orthorhombic Au7Pd2Sc (No. 65)
functional: r²SCAN
elastic shear modulus: 34 GPa
Young's modulus: 95 GPa

triclinic WOCl3 (No. 2)
functional: r2SCAN+rVV10
elastic shear modulus: 11.9 GPa
Young's modulus: 30.2 GPa

rhombohedral AgNa5Sb2 (No. 166)
functional: r2SCAN+rVV10
elastic shear modulus: 8.7 GPa
Young's modulus: 23.4 GPa

orthorhombic Rh2ErSi (No. 62)
functional: PBE
elastic shear modulus: 57.1 GPa
Young's modulus: 153 GPa

DyPt2Ga (P63/mmc)
functional: PBE
elastic shear modulus: 43.5 GPa
Young's modulus: 118 GPa

tetragonal Al2HfCs2As4 (No. 132)
functional: r2SCAN+rVV10
elastic shear modulus: 22.9 GPa
Young's modulus: 56 GPa

Pt2CrO6 (C2/m)
functional: r2SCAN+U
elastic shear modulus: 63 GPa
Young's modulus: 166 GPa

orthorhombic RhCr (No. 51)
functional: r²SCAN
elastic shear modulus: 92 GPa
Young's modulus: 235 GPa

hexagonal Pt2Si (No. 189)
functional: r²SCAN
elastic shear modulus: 30 GPa
Young's modulus: 87 GPa

HfOs2 (P63/mmc)
functional: PBE
elastic shear modulus: 93.5 GPa
Young's modulus: 252 GPa

hexagonal CuCaGe (No. 194), no spin
functional: r²SCAN
elastic shear modulus: 28 GPa
Young's modulus: 72 GPa

tetragonal VTiCN (No. 123)
functional: r²SCAN
elastic shear modulus: 212 GPa
Young's modulus: 510 GPa

trigonal OsFe2O6 (No. 162)
functional: r2SCAN+U
elastic shear modulus: 122.7 GPa
Young's modulus: 313 GPa

Ra2BaUO6 (P1)
functional: r²SCAN
elastic shear modulus: 20 GPa
Young's modulus: 56 GPa

tetragonal SnHgAg2S4 (No. 82)
functional: r2SCAN+rVV10
elastic shear modulus: 11.5 GPa
Young's modulus: 32.3 GPa

Cr2Mn3Si3O12 garnet
functional: r2SCAN+U
elastic shear modulus: 78 GPa
Young's modulus: 204 GPa